Q: What does diffusion Monte Carlo on cohesion (with LDA's fixed nodes) give for Ca$_8$As$_5$Br in I$\bar{4}$?
A: The diffusion Monte Carlo cohesive energy is 3.62 eV per atom.

Task: estimate the diffusion Monte Carlo on cohesion (with LDA's fixed nodes) result for (SOF3)(AsF6) in Pnma.
Answer: diffusion Monte Carlo cohesive energy 3.36 eV per atom

Task: estimate the diffusion Monte Carlo on cohesion (with LDA's fixed nodes) result for Ba3Y2O5F2 in I4/mmm.
Answer: diffusion Monte Carlo cohesive energy 6.03 eV per atom

Task: estimate the diffusion Monte Carlo on cohesion (with LDA's fixed nodes) result for Ba2MgTe3 in Pnma.
Answer: diffusion Monte Carlo cohesive energy 3.91 eV per atom

Q: What does diffusion Monte Carlo on cohesion (with LDA's fixed nodes) give for RbK2(CO3)F in No. 5?
A: The diffusion Monte Carlo cohesive energy is 4.55 eV per atom.

Task: estimate the diffusion Monte Carlo on cohesion (with LDA's fixed nodes) result for strontium hydride iodide in P4/nmm.
Answer: diffusion Monte Carlo cohesive energy 3.18 eV per atom

Q: What does diffusion Monte Carlo on cohesion (with LDA's fixed nodes) give for Mg$_6$SiO$_8$ in Fm$\bar{3}$m?
A: The diffusion Monte Carlo cohesive energy is 5.40 eV per atom.

Task: estimate the diffusion Monte Carlo on cohesion (with LDA's fixed nodes) result for Sr3B2S6 in C2/c.
Answer: diffusion Monte Carlo cohesive energy 4.75 eV per atom

Q: What does diffusion Monte Carlo on cohesion (with LDA's fixed nodes) give for Al$_5$P$_3$Se$_3$ in Pmm2?
A: The diffusion Monte Carlo cohesive energy is 4.11 eV per atom.

Q: What does diffusion Monte Carlo on cohesion (with LDA's fixed nodes) give for K$_6$Si$_2$OS$_6$ in P2$_1$/c?
A: The diffusion Monte Carlo cohesive energy is 3.90 eV per atom.

Task: estimate the diffusion Monte Carlo on cohesion (with LDA's fixed nodes) result for NaSb in P21/c.
Answer: diffusion Monte Carlo cohesive energy 2.26 eV per atom

Task: estimate the diffusion Monte Carlo on cohesion (with LDA's fixed nodes) result for (NH4)4(CO3)(HCO3)2·H2O in Fmm2.
Answer: diffusion Monte Carlo cohesive energy 4.08 eV per atom

Q: What does diffusion Monte Carlo on cohesion (with LDA's fixed nodes) give for chalcopyrite magnesium germanium arsenide?
A: The diffusion Monte Carlo cohesive energy is 3.13 eV per atom.

Q: What does diffusion Monte Carlo on cohesion (with LDA's fixed nodes) give for Ca$_5$B$_4$SeO$_{14}$ in P4/mnc?
A: The diffusion Monte Carlo cohesive energy is 5.84 eV per atom.

Task: estimate the diffusion Monte Carlo on cohesion (with LDA's fixed nodes) result for Al$_4$SiO$_8$ in C2/m.
Answer: diffusion Monte Carlo cohesive energy 6.44 eV per atom

Q: What does diffusion Monte Carlo on cohesion (with LDA's fixed nodes) give for strontium magnesium pyrophosphate in P2$_1$/c?
A: The diffusion Monte Carlo cohesive energy is 5.63 eV per atom.

Task: estimate the diffusion Monte Carlo on cohesion (with LDA's fixed nodes) result for Na$_6$Be$_8$O$_{11}$ in P$\bar{1}$.
Answer: diffusion Monte Carlo cohesive energy 5.05 eV per atom

Task: estimate the diffusion Monte Carlo on cohesion (with LDA's fixed nodes) result for Ca$_4$P$_6$O$_{19}$ in P$\bar{1}$.
Answer: diffusion Monte Carlo cohesive energy 5.65 eV per atom

Task: estimate the diffusion Monte Carlo on cohesion (with LDA's fixed nodes) result for BaMg$_2$P$_2$ in P$\bar{3}$m1.
Answer: diffusion Monte Carlo cohesive energy 3.47 eV per atom

Q: What does diffusion Monte Carlo on cohesion (with LDA's fixed nodes) give for sodium oxalate in P2$_1$/c?
A: The diffusion Monte Carlo cohesive energy is 5.16 eV per atom.

Q: What does diffusion Monte Carlo on cohesion (with LDA's fixed nodes) give for Ba$_6$N$_3$Br$_2$F in C2/m?
A: The diffusion Monte Carlo cohesive energy is 3.96 eV per atom.

Q: What does diffusion Monte Carlo on cohesion (with LDA's fixed nodes) give for LiZnN in F-43m?
A: The diffusion Monte Carlo cohesive energy is 3.01 eV per atom.

Task: estimate the diffusion Monte Carlo on cohesion (with LDA's fixed nodes) result for ZrSi$_2$O$_6$ in C2/c.
Answer: diffusion Monte Carlo cohesive energy 6.864 eV per atom

Task: estimate the diffusion Monte Carlo on cohesion (with LDA's fixed nodes) result for KLiSe in P4/nmm.
Answer: diffusion Monte Carlo cohesive energy 3.15 eV per atom